Simulation summary

## trigonal InSiTe3 (P-31m), positive charge carriers (holes)
HSE06+SOC results
Seebeck coefficient at 300 K (doping 1e+18 per cm³): 374 μV/K
Seebeck coefficient at 300 K (doping 1e+19 per cm³): 195 μV/K
Seebeck coefficient at 300 K (doping 1e+20 per cm³): 107 μV/K
Seebeck coefficient at 300 K (doping 1e+21 per cm³): 66 μV/K

## rhombohedral Cs3(B12H12)Cl (R-3m), CB electrons
r²SCAN+SOC results
Seebeck coefficient at 300 K (doping 1e+18 per cm³): -389 μV/K
Seebeck coefficient at 300 K (doping 1e+19 per cm³): -200 μV/K
Seebeck coefficient at 300 K (doping 1e+20 per cm³): -81 μV/K
Seebeck coefficient at 300 K (doping 1e+21 per cm³): -33 μV/K

## monoclinic Ba(BF4)2 (C2/m), CB electrons
r²SCAN+SOC results
Seebeck coefficient at 300 K (doping 1e+18 per cm³): -498 μV/K
Seebeck coefficient at 300 K (doping 1e+19 per cm³): -303 μV/K
Seebeck coefficient at 300 K (doping 1e+20 per cm³): -130 μV/K
Seebeck coefficient at 300 K (doping 1e+21 per cm³): -45 μV/K

## Tl2GeS3 (P-1), holes
r²SCAN+SOC results
Seebeck coefficient at 300 K (doping 1e+18 per cm³): 561 μV/K
Seebeck coefficient at 300 K (doping 1e+19 per cm³): 364 μV/K
Seebeck coefficient at 300 K (doping 1e+20 per cm³): 184 μV/K
Seebeck coefficient at 300 K (doping 1e+21 per cm³): 58 μV/K

## orthorhombic CdSnAsP (I2_12_12_1), CB electrons
HSE06+SOC results
Seebeck coefficient at 300 K (doping 1e+18 per cm³): -149 μV/K
Seebeck coefficient at 300 K (doping 1e+19 per cm³): -46 μV/K

## Ir3Ge7 (Im-3m), electrons
HSE06+SOC results
Seebeck coefficient at 300 K (doping 1e+18 per cm³): 35 μV/K
Seebeck coefficient at 300 K (doping 1e+19 per cm³): 34 μV/K
Seebeck coefficient at 300 K (doping 1e+20 per cm³): 24 μV/K
Seebeck coefficient at 300 K (doping 1e+21 per cm³): -24 μV/K

## rhombohedral ZnGaPS (R3m), CB electrons
r²SCAN+SOC results
Seebeck coefficient at 300 K (doping 1e+18 per cm³): -462 μV/K
Seebeck coefficient at 300 K (doping 1e+19 per cm³): -268 μV/K
Seebeck coefficient at 300 K (doping 1e+20 per cm³): -110 μV/K
Seebeck coefficient at 300 K (doping 1e+21 per cm³): -42 μV/K

## orthorhombic Ca3In2P4 (Pnnm), positive charge carriers (holes)
HSE06+SOC results
Seebeck coefficient at 300 K (doping 1e+18 per cm³): 373 μV/K
Seebeck coefficient at 300 K (doping 1e+19 per cm³): 188 μV/K
Seebeck coefficient at 300 K (doping 1e+20 per cm³): 67 μV/K
Seebeck coefficient at 300 K (doping 1e+21 per cm³): 31 μV/K